Calculated properties

The reaction GaCl(g) + NH2* → NH(GaHCl)* (insertion in a surface bond) at a surface Al atom on H/AlN(0001), with the reaction site excluded from the H coverage (H on three top atoms in four, a neighbouring Al bears H, 1.00 nm² cell) was studied in r2SCAN+rVV10 (remark: the surface rearranged as it relaxed), where its Ga-N distance at the transition state (a bond that the reaction forms) equals 2.93 Å, its Ga-H distance at the transition state (a bond that the reaction forms) equals 1.59 Å, its N-H distance at the transition state (a bond that the reaction breaks) equals 1.86 Å and its lower bound on the transition state's imaginary frequency equals 907 cm-1.